4H-silicon carbide, phosphorus–fluorine defect pair (P<sub>Si</sub>–F<sub>C</sub>), 4H polytype, charge 0, C1 symmetry, atom: the defect's F, with 2 Si as neighbours by r2SCAN → largest principal self-force constant with all other atoms frozen 30.3 eV/Å², middle eigenvalue of the on-site force-constant matrix with all other atoms held fixed 4.32 eV/Å², lowest eigenvalue of the single-atom Hessian (all other atoms frozen) 2.92 eV/Å²
clean (0001) facet of Ru, reaction Hf(NMe2)4 → Hf(NMe2)3* + NMe2* (Hf(NMe2)4 = tetrakis(dimethylamido)hafnium) at a full inhibitor layer of butanal (bound by butanal → C4H7O* + ½ H2; 3.8 per nm²), A = 1.57 nm² per cell by rev-vdW-DF2//r2SCAN+rVV10 (remark: not checked against measurements; the inhibitors move aside, over an unknown barrier) → saddle-point energy relative to the isolated reactants 1.89 eV, barrier height measured from the adsorbed state 2.53 eV, transition-state energy difference between the inhibited and uninhibited surfaces (inhibited − uninhibited, each at its best site) 4.45 eV, E(adsorbed products) − E(separated reactants) 1.29 eV
gaseous MnF3, name: manganese trifluoride by PBE0-D3(BJ)//ωB97X-D3(BJ) (remark: not checked against measurements) → AIE 11.71 eV, EA_vert 2.28 eV, AEA 3.31 eV, VDE of the anion 4.59 eV
OH-terminated amorphous SiO<sub>2</sub> (4.1 OH nm⁻²), reaction O-[C5H13O2Si]* + HfI4 → O-HfI3* + [C5H13O2Si]I at a full inhibitor layer of trimethoxy(propyl)silane (bound by Si(nPr)(OMe)3 + H* → SiC5H13O2* + CH4O; 2.8 per nm²), A = 1.45 nm² per cell by ωB97M-V//r2SCAN+rVV10 (remark: not checked against measurements; a higher saddle may lie on the way; an unconfirmed saddle; one patch of a glass that a learned potential made; the slab has a lower form) → saddle-point energy relative to the isolated reactants 1.93 eV, barrier height measured from the adsorbed state 2.54 eV
polar orthorhombic (Pca21) ZrO2 with Si on 6.25% of the cation sites, clamped to the polar phase's (001) plane at -2% biaxial strain, in its own lowest orientation, one quasi-random Zr30Si2O64 cell by r2SCAN+rVV10 → average effective coordination number of Si 4.9, d<sub>mean</sub>(Si), bond length 1.765 angstrom, average effective coordination number of Zr 6.6, d<sub>mean</sub>(Zr), bond length 2.125 angstrom, average effective coordination number of O 3.1, d<sub>mean</sub>(O), bond length 2.080 angstrom
gaseous WClBr3⁻, quartet, anion of: tribromochlorotungsten by B2GP-PLYP-D3(BJ)//ωB97X-D3(BJ) (remark: the doublet is spin-contaminated, so the true gap may differ much) → ΔE<sub>el</sub>(quartet → doublet) 0.36 eV
t-Hf<sub>0.5</sub>Zr<sub>0.5</sub>O<sub>2</sub> (001) slab in vacuum (P42/nmc, 6 cation layers), indexed with a = 3.6 Å, b = 3.6 Å, c = 5.2 Å, Hf and Zr on alternating planes, each surface with 1 NH in place of O per 26 Å² by r2SCAN+rVV10 (remark: the same calculation in HSE06 missed its lab check; sensitive to the arrangement of H; the k-mesh can miss a band edge) → depth of the bulk valence band maximum below the average of the two surface vacuum levels 7.22 eV
silicon-I, niobium in an interstitial position (Nb<sub>i</sub>), spin state with total moment 3 μB for defect charge +2 and 2 μB for defect charge +1 by HISS (remark: such values missed their lab check) → energy released on relaxing charge state +2 from the equilibrium geometry of charge state +1 to its own 0.09 eV, Huang–Rhys factor S for relaxation in charge state +2 from the geometry of charge state +1 3.1, effective harmonic phonon energy of the q = +2 potential energy curve in the +2/+1 configuration coordinate diagram 29 meV, energy released on relaxing charge state +1 from the equilibrium geometry of charge state +2 to its own 0.09 eV, Huang–Rhys factor S for relaxation in charge state +1 from the geometry of charge state +2 2.9, effective harmonic phonon energy of the q = +1 potential energy curve in the +2/+1 configuration coordinate diagram 31 meV